According to HSE06 ΔSCF on r2SCAN+rVV10 geometries, hydroxylated β-Ga2O3(010), with 5.8 terminal OH and 5.8 bridging OH per nm² (remark: its lab check passed, but had no case like this) has a binding energy E_b of the 1s level of interior oxygen approximately 6 Å deep (with respect to the vacuum level, aligned to one measured peak) of 535.76 eV. According to CCSD(T)//ωB97X-D3(BJ), the gas-phase DEA reaction AlH(CF3) + e⁻ → Al(CF3) + H⁻ (remark: not checked against measurements) has a thermodynamic threshold (T = 0 K) of 1.10 eV. At the DFT-r2SCAN level, the Ge primary knock-on atom (PKA) in SiGe (#216) (single 17.2 eV recoil along [0.32 -0.48 1] in a 144-atom cell at 0 K, 4-fold Si coordination, launched 26° from the vector to a bonded neighbour, initial line of flight passing 1.1 Å from the Si atom 2.2 Å ahead) (remark: not checked against measurements) shows a highest potential energy of any trajectory frame, referenced to the ideal crystal of 14.96 eV. According to TASK on r2SCAN geometries, crystalline germanium (Fd-3m) with 3.4×10²⁰ cm⁻³ of phosphorus impurities occupying 0.781% of the lattice sites (neutral dopants arranged periodically, fixed undoped r2SCAN cell, without spin-orbit interaction, E_c evaluated at L) (remark: the same calculation in HSE06 missed its lab check; the Fermi level is uncertain; the sampled k-points may miss some valleys) has a height of the Fermi level above the valence band top of 1.032 eV and a blue shift of the absorption edge of 0.347 eV. At the r2SCAN+rVV10 level, a single Ni adatom on one layer of pseudomorphic Ni on Co(0001) (remark: this method missed its lab check on metal adatoms; the added element's arrangement is assumed) shows an E_ads (vs. isolated atom, negative = bound) of -3.445 eV. At the B3LYP-D4/C-PCM level, the first intermediate in the aqueous cleavage of the Si-Si bond of Si(OSiH3)3-SiH3 (a cluster model of silicon under its native oxide) by HF (3 further explicit waters, etchant at 1 mol/L, associative path; at this point: adduct) shows a distance between the central Si and the leaving Si of 2.345 Å, a Si–F distance to the incoming group of 1.754 Å and a new bond–leaving group bond angle of 92 degrees. At the a collision-limit estimate on ωB97M-V//PBE0-D3(BJ) level, the gas-phase reaction Fe(thd)3 → Fe(thd)2 + thd (thd: 2,2,6,6-tetramethyl-3,5-heptanedionato) (remark: not checked against measurements; a ground state's spin is unsure) shows a log10 of the upper limit to the high-pressure-limit rate constant (s⁻¹) at 200 °C of -4.9, a log10 of the upper limit to the high-pressure-limit rate constant (s⁻¹) at 300 °C of -0.2 and a log10 of the upper limit to the high-pressure-limit rate constant (s⁻¹) at 400 °C of 3.1. At the RPBE//rev-vdW-DF2 level, atomic C adsorbed on Ru(0001) precovered with 3.9 CN per nm² (1.02 nm² cell) (remark: the same calculation in rev-vdW-DF2 missed its lab check on clean surfaces) shows a formation energy w.r.t. CH4(g) + H2(g) of 2.00 eV and a change in adsorption energy relative to the clean surface (positive = weaker binding) of 0.54 eV. At the r2SCAN+rVV10//rev-vdW-DF2 level, HCO* → CH* + O* on Pt(111) (remark: the same calculation in rev-vdW-DF2 missed its lab check) shows an energy barrier for the surface reaction from the adsorbed initial state of 1.89 eV. According to HSE06 on r2SCAN+rVV10 geometries, the tetragonal polymorph of Hf0.5Zr0.5O2 (P42/nmc) (lattice-matched to the polar phase's (101) plane under +1% biaxial strain, own minimum-energy orientation, cation disorder from a single Hf16Zr16O64 SQS) (remark: not checked against measurements) has a calculated band gap E_g of 5.94 eV. According to transition-state theory on PBE0-D3(BJ) on r2SCAN+rVV10 geometries, one He atom in hydrogenated amorphous carbon (a-C:H) with 36% H (modelled as C96H54) (remark: not checked against measurements; the glass is a bond-switching model; uncertain by an order of magnitude or more; a real film may be far more permeable) has a dilute-gas permeability at 25 °C (log10 of the value in mol/(m s Pa), median of 5 cells) of -20.8, a dilute-gas permeability at 200 °C (log10 of the value in mol/(m s Pa), median of 5 cells) of -18.0 and a dilute-gas permeability at 400 °C (log10 of the value in mol/(m s Pa), median of 5 cells) of -16.6. At the DFT-r2SCAN level, one impact of a neutral 14 eV Ar atom on graphite(0001) (incident at 45° from the normal, on a line that passes 1.47 Å from C at the top and 0.92 Å from C at the top, slab at 0 K, at the moment of the greatest force on the projectile) (remark: not checked against measurements; one trajectory, not a mean) shows a potential energy referenced to the undisturbed surface and a distant projectile of 4.72 eV. According to DD-PBE0 on HSE06 geometries, a Li atom occupying a Ga lattice site in wurtzite GaN (#186) (charge +1, spin 3/2, about Cs symmetry, nucleus: Ga with 4 N at 1.93 to 1.96 Å, 1.96 Å from the atom with the most spin, mean of 2 alike) (remark: a lower, rearranged state exists; the ground state is unsure; the isotropic part lacks core polarization) has an A_iso(⁶⁹Ga) of -32.6 MHz and a b(⁶⁹Ga) (axial hf term, A∥ = a + 2b) of 0.66 MHz. At the transition-state theory with Eckart tunneling on PBE0-D3(BJ)//ωB97X-D3(BJ) level, the reaction of Pt(CH2CHCH2)2 with SiH4 to form Pt(CH2CHCH2)(SiH3) and CH3CHCH2 in the gas phase (remark: not checked against measurements; part of the path wasn't followed, so the barrier may be higher; the pair may be trapped as a complex) shows a log₁₀ of the rate coefficient in cm³ molecule⁻¹ s⁻¹ at 100 °C in the high-pressure limit of -16.9, a log₁₀ of the rate coefficient in cm³ molecule⁻¹ s⁻¹ at 200 °C in the high-pressure limit of -15.9, a log₁₀ of the rate coefficient in cm³ molecule⁻¹ s⁻¹ at 300 °C in the high-pressure limit of -15.2 and a log₁₀ of the rate coefficient in cm³ molecule⁻¹ s⁻¹ at 400 °C in the high-pressure limit of -14.7. At the ωB97M-V//ωB97X-D3(BJ) level, the gas-phase dissociative electron attachment e⁻ + SnCl4(OMe2) → SnCl4⁻ + Me2O (remark: not checked against measurements) shows a thermodynamic threshold (T = 0 K) of -2.03 eV. According to r2SCAN+rVV10 on rev-vdW-DF2 geometries, an ordered monolayer of the thiol C11H24S (R-SH → RS* + H*, R = undecyl, H* on a surface anion) on pristine (-111) facet of monoclinic-phase HfO2 (molecules packed at 2.29 per nm², 1 to a cell) (remark: this kind of calculation missed its lab check; such changes were mostly too negative) has a vacuum level shift ΔE_vac on coating, excluding band bending of -0.77 eV. At the ωB97M-V//ωB97X-D3(BJ) level, the dissociation of Co(O2CH)⁺ into Co⁺ and O2CH in the gas phase (remark: not checked against measurements) shows a fragmentation energy at 0 K of 3.78 eV. According to LC-ωPBE-D3(BJ)/SMD//B3LYP-D4, Hf–N bond breaking by OH⁻(aq) in the Hf(OH)3-NH2 cluster model of an oxidized Hf nitride surface (3 more waters included explicitly, 1 mol dm⁻³ etchant, proceeds by hydrolysis) (remark: this method missed its lab check; includes the metal's uptake of water; the metal may hold too few waters) has a free energy of the pre-reaction complex with respect to the isolated reactants at 25 °C of -152.5 kJ mol⁻¹, a Gibbs energy of activation Δ‡G from separated reactants (hafnium–nitrogen bond cleavage, T = 25 °C) of -103.0 kJ mol⁻¹ and a free energy of the product complex with respect to the isolated reactants at 25 °C of -136.7 kJ mol⁻¹. At the DFT-r2SCAN level, Cd at the Σ7 (321)[-111] symmetric tilt grain boundary in fcc Al (substituting for Al 1.2 Å from the boundary plane, one solute atom per 1.19 nm²) (remark: this method missed its lab check) shows an E_seg vs. substitutional solute in bulk Al (E_seg < 0: segregation favored) of -0.34 eV. At the r2SCAN+rVV10 level, the reaction Sn (second layer) + Si (top layer) → Sn (top layer) + Si (second layer) (direct exchange between the top two layers; the two bonded atoms swap places directly, with no adatom or vacancy to help) on Cl-terminated Si(001)-(2×1) under +3.0% in-plane strain (surface cell area 2.51 nm²) (remark: not checked against measurements) shows a reaction energy of 0.10 eV. According to BEEF-vdW on rescaled rev-vdW-DF2 geometries, the Mn_Mo defect 2.1 Å below the Mo(110) surface (remark: the same calculation in rev-vdW-DF2 missed its lab check on pure metals) has a substitution energy relative to an isolated Mn atom and bulk Mo of -2.93 eV and an E_seg (vs. equivalent site 4.4 Å deep, negative when this site is preferred) of -0.05 eV. According to HSE06 on r2SCAN geometries, a Zn atom (bonded to 4 O; 3.06 Å from the defect) at interstitial H (charge -1; as H on metal; nearest metals Zn at 1.6 Å, Zn at 2.6 Å, Ga at 2.7 Å, Zn at 3.1 Å and In at 3.1 Å) in amorphous InGaZnO4 of low density (5.24 g/cm³) (remark: such values missed their lab check; a learned potential made the glass; usually not the lowest form at this charge) has a nuclear quadrupole coupling constant C_Q of ⁶⁷Zn of -25.4 MHz. At the PBE0-D3(BJ)//ωB97X-D3(BJ) level, the gas-phase ion-pair dissociation e⁻ + WO2I2 → WO2I⁺ + I⁻ + e⁻ (remark: not checked against measurements) shows a thermodynamic threshold (T = 0 K) of 9.39 eV. At the r2SCAN+rVV10 level, a vacuum-separated Hf0.5Zr0.5O2 (011) slab containing 8 cation planes and constructed from the non-centrosymmetric orthorhombic structure (space group Pca2_1) (polarization along the c axis, alternating Hf/Zr layers, coverage of 3 HCl per 37 Å² on each surface) (remark: not checked against measurements; it may have no barrier to the lower form; only metastable) shows a mean bond length of Cl bound to 1 cation (at the polarization's negative face) of 2.43 Å, a mean Bader charge of Cl bound to 1 cation (at the polarization's negative face) of -0.61 e, an average bond length of 3-fold coordinated O at the negative polar surface of 2.02 Å, an average net Bader charge of O with 3 cation neighbors at the P− surface of -1.26 e, a ⟨d(M–OH)⟩ for μ_2-OH on the P− face of 2.11 Å and an average Bader charge of OH coordinated to 2 cations on the negatively polarized surface of -0.68 e. According to r2SCAN ΔSCF on HSE06 geometries, an O atom (bonded to 1 O at 1.42 Å and 2 Hf at 2.03 to 2.16 Å; bonded to the added O; 0.1 Å into the orthorhombic HfO2 from the interface) at interstitial O (charge 0; 1.3 Å into the amorphous SiO2 from the interface) in a stack of amorphous SiO2 with an orthorhombic HfO2(100) overlayer (remark: atoms' shifts narrowly missed their lab check; one small model of the interface) has a core-level O 1s binding-energy shift (relative to the mean line inside the orthorhombic HfO2 without the defect) of 2.70 eV. According to RPBE, Ni impurity at the Σ9 (114)[1-10] symmetric tilt grain boundary in body-centered cubic W (Γ = 1/0.85 atoms/nm²) (remark: only its sign in r2SCAN was checked against measurements) has a solute-induced change in the work of separation per solute atom in the Rice-Wang model, solute staying where cleavage leaves it (negative = embrittling) of -0.56 eV. According to transition-state theory on optB88-vdW//r2SCAN+rVV10, RuO4 adsorbed on a full inhibitor layer of hexafluoroacetylacetone (enol) (bound by Hhfac + NH2* → C5HO2F6* + NH3; 1.7 per nm²) on amorphous Si3N4 with 4.3 NH2 and 4.3 NH per nm² (1.16 nm² cell, gas at 10 Pa) (remark: not checked against measurements; one patch of a glass that a learned potential made; the slab has a lower form; with estimated vibrations) has a log₁₀ of the equilibrium fractional surface coverage of the undissociated molecule at 250 °C, reactions excluded of -6.8. At the r2SCAN+rVV10 level, the etch step (*O)3Si(OH) + HF(g) → (*O)3SiF + H2O(g) (HF replacing OH) on amorphous SiO2 surface with 1.4 free OH/nm² (initial coordination shell of the reacting Si: 4 O at 1.62, 1.63, 1.65 and 1.66 Å, scissile bond 1.62 Å, supercell area 1.45 nm²) (remark: one patch of a glass that a learned potential made; one site of one small amorphous model; the surface is metastable, as it has a lower form) shows a product Si-F bond length (new bond) of 1.58 Å. At the r2SCAN+rVV10 level, polar orthorhombic (Pca21) ZrO2 ((001) film at -2% biaxial strain) (remark: not checked against measurements) shows a unit-cell parameter a of 5.165 Å, a b-axis lattice constant of 4.960 Å and a unit-cell parameter c of 5.152 Å. At the r2SCAN+rVV10 level, t-phase Hf0.5Zr0.5O2 (space group P42/nmc) with 3.12 cation% Sc and 3.12 cation% Ta (unstressed, disorder represented by a single Hf15Zr15ScTaO64 quasirandom cell) shows a mass density of 8.277 g/cm^3 and an effective polar-mode frequency of 137 cm^-1. At the r2SCAN+rVV10//rev-vdW-DF2 level, the CNH* ⟶ CN* + H* dissociation on the mixed Ru/Si-terminated (110) facet of RuSi (CsCl type) (remark: not checked against measurements) shows a reaction energy at infinite separation of the adsorbed species of 0.44 eV. According to transition-state theory on r2SCAN+rVV10, the reaction RuO4 → RuO3* + O* at a full inhibitor layer of benzotriazole (bound by benzotriazole → C6H4N3* + ½ H2; 4.7 per nm²) on bare Cu(111) (1.48 nm² cell, gas at 10 Pa) (remark: not checked against measurements; from a constrained structure, not a true saddle; the adsorbed precursor is ionized, so this holds only at about one per cell; the inhibitors move aside, over an unknown barrier; the rate leaves out the wait in a deeper state, so may be far too fast; the top may be a constrained point on the way into the layer; with estimated vibrations) has a log10 of the attempt frequency for reaction from the adsorbed state in s⁻¹ at 250 °C of 12.1 and a base-10 logarithm of the unimolecular rate constant from the adsorbed state in s⁻¹ at 250 °C of -1.5.